Simulation summary

| Crystal | Space group | System | Method | Remark | Result |
|---|---|---|---|---|---|
| 4H-carborundum | P6_3mc | Si-site Os, k configuration on the Si sublattice, M(q = +2) = 2 μ_B, M(q = +1) = 1 μ_B | HISS | such values missed their lab check | emission width at 0 K (electron capture at charge +2) 0.37 eV |
| beta-trisilicon tetranitride | - | Si-site Pd, spin magnetic moments of 3 and 2 μB in charge states -1 and -2, respectively | r2SCAN | the spin is unsure; such values missed their lab check | emission width at 0 K (electron capture at charge -1) 0.46 eV; emission width at 0 K (hole capture at charge -2) 0.47 eV |
| alpha-aluminium oxide | - | Al vacancy, spin magnetic moments of 3 and 2 μB in charge states +2 and +1, respectively | HISS | the same atoms are lower as another defect; such values missed their lab check | emission width at 0 K (electron capture at charge +2) 0.83 eV |
| wurtzite ZnO | P63mc | vacancy of Zn, net spin 3 μB at charge +1 and 2 μB at charge 0 | r2SCAN | one charge would lose its carrier to a band; depends on the cell's size; such values missed their lab check | emission width at 0 K (electron capture at charge +1) 0.29 eV |